Calculated properties

Formula; Case; Functional; Remark; C 1s chemical shift with respect to C bonded to 3 H and C in diethylzinc vapor [eV]; Initial-state part of the C 1s shift (relative to C bonded to 3 H and C in gaseous ZnEt2) [eV]; ΔEFS(C 1s) relative to C bonded to 3 H and C in gaseous ZnEt2 [eV]
bare monoclinic HfO2(001); "C atom (bonded to 3 H and C, and to Hf of the surface; one of 2 alike) of intact adsorbed ZnEt2, coverage 0.95 per nm²"; r2SCAN ΔSCF on r2SCAN+rVV10 geometries; "not checked against measurements; the surface is metastable, as it has a lower form"; 0.22; 1.60; -1.38